DFT results

Experiment gives TiO2 (rutile, P42/mnm) a static permittivity of 173 (single crystal, along the principal crystal axis). When ramsdellite TiO2 is calculated with DFT-PBEsol, the static dielectric constant is 64.
We ran DFT-HSE06 on Mg2BaPAs (space group P3m1) and found that its heat of formation is -1.1 eV per atom.
When K4IClBr2 (space group I-4) is calculated with DFT-HSE06, the calculated minimum direct band gap is 4.980 eV.
We ran MS-B86bl on platinum silicide (PtSi2) (space group Pnnm) and found that its density of states N(E) averaged over approximately E_F ± 0.2 eV is 0.302 states/eV per atom.
When InAl2NAs2 (space group I-4m2) is calculated with TPSSh, the calculated minimum direct band gap is 0.197 eV.
We ran PBEsol+D3(BJ) on strontium copper phosphide (SrCuP) (space group P6_3/mmc) and found that its density of states N(E) averaged over approximately E_F ± 0.2 eV is 0.109 states/eV per atom.
When intermetallic NiAl2 (space group I4/mcm) is calculated with r²SCAN+rVV10, the density of states N(E) averaged over approximately E_F ± 0.2 eV is 0.348 states/eV per atom.
We ran PET-MAD-S 1.6 (machine-learned potential) on Cu2In (space group Cmcm) and found that its wavenumber of the lowest-lying optical phonon at the Brillouin zone centre (negative if imaginary) is 84.43 1/cm.